SrTiP2O8 (#15) was studied in r2SCAN, where its rms displacement along one axis at 0 K (Sr) equals 0.043 Å, its rms displacement along one axis at 0 K (Ti) equals 0.039 Å, its rms displacement along one axis at 0 K (P) equals 0.040 Å and its rms displacement along one axis at 0 K (O) equals 0.059 Å.
Within r2SCAN, TiFeCoAl (F-43m) is found to have a rms displacement along one axis at 0 K (Ti) of 0.037 Å, a rms displacement along one axis at 0 K (Fe) of 0.036 Å, a rms displacement along one axis at 0 K (Co) of 0.036 Å and a rms displacement along one axis at 0 K (Al) of 0.044 Å.
Ru2GaSr6O12 (#12) was studied in r2SCAN, where its rms displacement along one axis at 0 K (Sr) equals 0.040 Å, its rms displacement along one axis at 0 K (Ga) equals 0.035 Å, its rms displacement along one axis at 0 K (Ru) equals 0.029 Å and its rms displacement along one axis at 0 K (O) equals 0.061 Å.
KSnAs (P63mc) was studied in r2SCAN+rVV10, where its rms displacement along one axis at 0 K (K) equals 0.066 Å, its rms displacement along one axis at 0 K (Sn) equals 0.043 Å and its rms displacement along one axis at 0 K (As) equals 0.047 Å.
Within r2SCAN+U, VTiO3 (#148) is found to have a rms displacement along one axis at 0 K (Ti) of 0.039 Å, a rms displacement along one axis at 0 K (V) of 0.038 Å and a rms displacement along one axis at 0 K (O) of 0.053 Å.
Cu7Ag (P4/mmm) was studied in r2SCAN, where its rms displacement along one axis at 0 K (Cu) equals 0.043 Å and its rms displacement along one axis at 0 K (Ag) equals 0.038 Å.
Within r2SCAN, ZnCdMg6O8 (#123) is found to have a rms displacement along one axis at 0 K (Mg) of 0.050 Å, a rms displacement along one axis at 0 K (Cd) of 0.032 Å, a rms displacement along one axis at 0 K (Zn) of 0.040 Å and a rms displacement along one axis at 0 K (O) of 0.054 Å.
HoPt2In (P63/mmc) was studied in r2SCAN, where its rms displacement along one axis at 0 K (Ho) equals 0.033 Å, its rms displacement along one axis at 0 K (Pt) equals 0.033 Å and its rms displacement along one axis at 0 K (In) equals 0.037 Å.
Ni2O5S (#12) was studied in r2SCAN+U, where its rms displacement along one axis at 0 K (Ni) equals 0.043 Å, its rms displacement along one axis at 0 K (S) equals 0.041 Å and its rms displacement along one axis at 0 K (O) equals 0.061 Å.
Within r2SCAN+rVV10, ScCsGeS3 (#11) is found to have a rms displacement along one axis at 0 K (Cs) of 0.049 Å, a rms displacement along one axis at 0 K (Sc) of 0.048 Å, a rms displacement along one axis at 0 K (Ge) of 0.046 Å and a rms displacement along one axis at 0 K (S) of 0.053 Å.
3R-silver indium oxide was studied in r2SCAN, where its rms displacement along one axis at 0 K (Ag) equals 0.046 Å, its rms displacement along one axis at 0 K (In) equals 0.034 Å and its rms displacement along one axis at 0 K (O) equals 0.053 Å.
Within r2SCAN, orthorhombic zinc silicon nitride (#33) is found to have a rms displacement along one axis at 0 K (Zn) of 0.039 Å, a rms displacement along one axis at 0 K (Si) of 0.038 Å and a rms displacement along one axis at 0 K (N) of 0.048 Å.